crystal, symmetry, functional, result
Sr2CeCu2Se5, C2/m, r²SCAN, Cu quadrupolar coupling constant C_Q (absolute value) 7.13 MHz; highest-frequency Cu NQR line 3.60 MHz
tetragonal Nb4MnSi3, I4/mcm, r²SCAN, D(E_F) 0.31 per eV per atom